Simulation summary

formula; system; theory; result
protolytic cleavage of a ligand from Al(CH3)3 by HN(CH3)2 yielding Al(N(CH3)2)(CH3)2 and CH4 in the gas phase; -; ωB97X-D3(BJ); "activation entropy at 298 K and 1 bar (from separated reactants, singlet path) -174.0 J/(mol K); zero-point contribution to the activation enthalpy (from separated reactants, singlet path) -4.4 kJ/mol"
gas-phase reaction between SiHCl3 and SiH3 yielding SiHCl2 and SiH3Cl by abstraction; -; ωB97X-D3(BJ); "activation entropy at 298 K and 1 bar (from separated reactants, doublet path) -142.0 J/(mol K); zero-point contribution to the activation enthalpy (from separated reactants, doublet path) 8.8 kJ/mol"
gas-phase addition MoO2(acac)2 + SiH4 → MoH(O)(SiH3O)(acac)2; acac: acetylacetonate; ωB97X-D3(BJ); "activation entropy at 298 K and 1 bar (from separated reactants, singlet path) -152.6 J/(mol K); zero-point contribution to the activation enthalpy (from separated reactants, singlet path) 8.7 kJ/mol"
homogeneous gas-phase silylation step TiF4 + Si2H6 → Ti(SiH3)F3 + SiH3F; -; ωB97X-D3(BJ); "activation entropy at 298 K and 1 bar (from separated reactants, singlet path) -153.1 J/(mol K); zero-point contribution to the activation enthalpy (from separated reactants, singlet path) 6.5 kJ/mol"
the gas-phase silylation CuCl + SiHCl3 → Cu(SiCl3) + HCl; -; ωB97X-D3(BJ); "activation entropy at 298 K and 1 bar (from separated reactants, singlet path) -128.0 J/(mol K); zero-point contribution to the activation enthalpy (from separated reactants, singlet path) -4.6 kJ/mol"
ligand redistribution RuOF4(g) + Al(CH3)3(g) → RuO(CH3)F3(g) + Al(CH3)2F(g); -; ωB97X-D3(BJ) (ωB97X-V for some structures); "activation entropy at 298 K and 1 bar (from separated reactants, singlet path) -177.7 J/(mol K); zero-point contribution to the activation enthalpy (from separated reactants, singlet path) 4.2 kJ/mol"
the gas-phase ligand exchange SiCl(CH3)3 + Si2H6 → SiHCl(CH3)2 + CH3SiH2SiH3; -; ωB97X-D3(BJ); "activation entropy at 298 K and 1 bar (from separated reactants, singlet path) -169.4 J/(mol K); zero-point contribution to the activation enthalpy (from separated reactants, singlet path) 9.3 kJ/mol"
gas-phase abstraction Cu(acac)2 + OH → Cu(CH3C(O)CHC(CH2)O)(acac) + H2O; acac: acetylacetonate; ωB97X-D3(BJ); "activation entropy at 298 K and 1 bar (from separated reactants, triplet path) -132.9 J/(mol K); zero-point contribution to the activation enthalpy (from separated reactants, triplet path) -5.3 kJ/mol"